amorphous Ga-Zn mixed oxide with a molar Ga-to-Zn ratio of 1:5, H atom (neighbours Zn at 1.62 Å (which has 3 O), Zn at 1.73 Å (3 O); nearest O at 2.53 and 2.77 Å) at interstitial H (charge -1; as H on metal; nearest metals Zn at 1.6 Å, Zn at 1.7 Å, Zn at 3.2 Å, Zn at 3.2 Å and Zn at 3.2 Å); r²SCAN (remark: such values missed their lab check, which had only other elements; a learned potential made the glass; usually not the lowest form at this charge); ²H C_Q: 0.051 MHz; EFG asymmetry parameter η: 0.81
PtO⁻ formation through loss of neutral OH in DEA to gaseous PtO(OH); B2GP-PLYP-D3(BJ)//ωB97X-D3(BJ) (remark: not checked against measurements; spin-contaminated); thermodynamic threshold (T = 0 K): 1.13 eV
α-cristobalite SiO2(101) with 4.9 Q3 silanols (single Si-OH) per nm², reaction O-WF5* + NH3 → O-WF4(NH2)* + HF (co-reactant's ligand exchange; following O-H* + WF6 → O-WF5* + HF; the grafted W is bonded to one O of the surface), 1.63 nm² surface cell; transition-state theory on ωB97M-V//r2SCAN+rVV10 (remark: r2SCAN+rVV10 missed its lab check on barriers; a higher saddle may lie on the way; a lower path may exist; the products lie above the transition state); base-10 logarithm of the rate constant (s⁻¹) at 300 °C, with the adsorbed state as the initial state: 2.2; base-10 logarithm of the rate constant (s⁻¹) at 400 °C, with the adsorbed state as the initial state: 3.8
ZnInGaO4 (indium gallium zinc oxide) [R3m, no. 160], Mn-for-Ga substitution, μi = μi(pure element) for every species; rev-vdW-DF2 with HSE06 band edges (remark: not checked against measurements); defect formation energy at mid-gap: 0.38 eV; most stable charge state with the Fermi level at midgap: 0.00 e
bare Cu(111), HfCl4 adsorbed on a full inhibitor layer of pivalic acid (bound by tBuCOOH → C5H9O2* + ½ H2; 3.4 per nm²), less one molecule per cell,, 1.48 nm² cell; optB88-vdW//r2SCAN+rVV10 (remark: not checked against measurements; the inhibitors move aside, over an unknown barrier); E_ads of the molecule (negative = bound): -1.97 eV
SiH2SiH2 dissociation (SiH2SiH2* → 2 SiH2*) on the Si termination of PtSi(011) (b < a < c setting); rev-vdW-DF2 (remark: not checked against measurements); ΔE of reaction with adsorbates at infinite separation: 0.44 eV
GaN(0001), with three Cl for every four top Ga atoms, etch step *GaCl + *N + HF(g) + HF(g) → *GaCl-F + *N-H + HF(g) (HF splitting its H-F bond over GaCl and N, with a second HF as the proton's relay), N site with initial N–Ga bond lengths of 1.93, 1.94, 1.95 and 1.98 Å, cell area 1.05 nm²; RPBE//r2SCAN+rVV10 (remark: not checked against measurements; other bonds change too; the polar slab has an unscreened field); co-adsorption energy of both molecules before reaction (negative if bound): 0.29 eV; most favorable ΔEr among the sites examined, with reactants and products both at infinite separation: 1.27 eV
Al(CH3)3Br* + ScBr2* → Al(CH3)2Br* + Sc(CH3)Br2* step on the (111) surface of Al3Sc with mixed Al/Sc termination; harmonic transition-state theory on RPBE//rev-vdW-DF2 (remark: the saddle is only one stage's, and another may be higher; DFT didn't follow the whole path); log10 of the site-normalized backward rate constant in s⁻¹ at unit coverages, 300 °C: 6.2
planar-constrained hexagonal h-GaN with 4.17% of the cations replaced by Mg and 2.08% by Nb, σ = 0, single SQS configuration, Ga45Mg2NbN48; LDA (remark: not checked against measurements); lattice parameter a: 3.294 Å; lattice constant c: 4.655 Å
Mo_Hf in free-standing monolayer 1T-HfS2; r2SCAN+rVV10 (remark: such values missed their lab check); acceptor ionization energy (0/-): 0.73 eV; transition level ε(0/-) measured down from the CBM: 0.90 eV; ε(0/-1) − E_vac: -5.98 eV
ZnTe (zinc telluride) [F-43m, no. 216], ISF lying in the (111) plane, hole concentration 10×10²⁰ cm⁻³; r²SCAN; expansion normal to the fault plane: 0.04 Å
the reaction CH3C(CH2)NH2* → CH3C(CH)NH2* + H* on Rh(111); RPBE//rev-vdW-DF2; activation barrier relative to the adsorbed reactant: 0.46 eV; apparent activation barrier, referenced to the gas-phase reactant: -0.10 eV
Mo on free-standing 1L h-BN with a V_B under +6% biaxial strain (tensile); r2SCAN+rVV10 (remark: not checked against measurements; leaving the opening costs more); permeation barrier across the sheet, referenced to the landing site: 0.54 eV
HfZrO4 [Pc], Co on Hf's site, net spin 4 μB at charge -1 and 3 μB at charge -2; DD-r2SCAN (remark: such values missed their lab check); reorganization energy in charge state -1, from the optimized geometry of charge state -2: 1.04 eV; Huang–Rhys S of the final charge state -1 after a vertical transition at the geometry of charge state -2: 23; effective vibrational energy ħΩ of the charge -1 state along the -1/-2 configuration coordinate: 39 meV; reorganization energy in charge state -2, from the optimized geometry of charge state -1: 1.19 eV; Huang–Rhys S of the final charge state -2 after a vertical transition at the geometry of charge state -1: 27; effective vibrational energy ħΩ of the charge -2 state along the -1/-2 configuration coordinate: 38 meV
L21 ScAu2In, r²SCAN geometry; LAK; ρ₀λ product (constant mean free path approximation): 11.3 ×10⁻¹⁶ Ω m²
Se-site Bi in free-standing 2H-WSe2 single layer; r2SCAN+rVV10 (remark: a lower bound, as the guest's own compounds aren't counted; not checked against measurements); neutral-state formation energy at W-rich chemical potentials, with solid bismuth as the Bi source: 1.79 eV; neutral-state formation energy at Se-rich chemical potentials, with solid bismuth as the Bi source: 2.61 eV
the gas-phase dissociative electron attachment e⁻ + NsBu2 → CH3CHNCH(CH3)CH2CH3 + C2H5⁻, parent molecule: di-sec-butylaminyl radical; r2SCAN-D4//ωB97X-D3(BJ) (remark: not checked against measurements); thermodynamic threshold (T = 0 K): 1.17 eV
a-In–Ga–Zn–O with cation ratio In:Ga:Zn = 3:1:2, O atom (bonded to 2 In and 1 Ga; 3.56 Å from the defect) at an O vacancy (charge 0; the missing O was bonded to 4 In; nearest metals In at 1.7 Å, In at 2.1 Å, In at 2.2 Å, In at 2.4 Å and Ga at 3.4 Å); r²SCAN (remark: such values missed their lab check; a learned potential made the glass; includes a lasting rearrangement of the glass); C_Q (e²qQ/h) of ¹⁷O: 5.02 MHz; EFG asymmetry parameter η: 0.59
cubic rocksalt (B1) GaN with calcium and tantalum substituting 16.7% and 8.33% of the cations, respectively, σ = 0, single SQS configuration, Ga36Ca8Ta4N48; r2SCAN+rVV10; mean qB(Ga): 1.65 e; mean qB(Ta): 2.62 e; mean qB(Ca): 1.46 e; mean qB(N): -1.70 e
process CH3C(O)OOH + GeH(GeH3)(SiH3)2 → CH3COOH + GeH(SiH3)2(OGeH3) in the aqueous phase, 1 M in pure H2O, no dissociation, no explicit solvent waters; DLPNO-CCSD(T)/CBS//B3LYP-D4 plus ωB97M-V/SMD solvation (remark: checked against only a few measurements); ΔG of reaction (25 °C): -335.2 kJ/mol
amorphous In-Ga-Zn oxide (In:Ga:Zn = 1:2:1), Zn atom (bonded to 4 O; 2.49 Å from the defect) at an O vacancy holding two H (charge +2; as one H on metal and a hydroxyl; the missing O was bonded to 1 In, 2 Ga and 1 Zn; nearest metals Zn at 1.8 Å, In at 2.0 Å, Ga at 2.4 Å, Ga at 2.8 Å and Ga at 3.2 Å); r²SCAN (remark: not checked against measurements; a learned potential made the glass; includes a lasting rearrangement of the glass; without the cell's charged background, about 0.2 eV higher per unit of positive charge; with the core hole its sign may differ); initial-state Zn 1s core-level shift (CLS) from the mean Zn binding energy in the defect-free film: 0.51 eV; Zn 1s binding energy shift in the initial-state approximation, relative to the same atom without the defect: 0.50 eV
H loss from SiHN(C(CH3)(NCH(CH3)2))(CH(CH3)2)* to give SiN(C(CH3)(NCH(CH3)2))(CH(CH3)2)* + H* on CoSi2(110) (Co/Si-terminated); r2SCAN+rVV10//rev-vdW-DF2 (remark: not checked against measurements); ΔE of reaction with adsorbates at infinite separation: -0.63 eV
polar orthorhombic (Pca21) HfO2 with Pr on 6.25% of the cation sites and compensating vacancies on 1.56% of the O sites, stress-free, one quasi-random Hf30Pr2O63 cell; r2SCAN+rVV10; mean qB(Pr): 2.21 e; mean qB(Hf): 2.73 e; mean qB(O): -1.37 e
Si(100)-(2×1), with one OH and one H on each dimer, and every OH on the same side of the row, surface Si atom (bonded to O and Si, and to F and Cl of the adsorbate; 0.6 Å above the adsorbate-free surface's top heavy atom) beside reacted ClF3 (split into Cl (on Si) and 3 × F (on Si)), coverage 0.85 per nm²; r2SCAN on r2SCAN+rVV10 geometries (remark: other products may be lower); Bader effective charge of silicon in the ground state: 2.21 e; final-state Bader charge of Si, including the core-hole charge: 1.91 e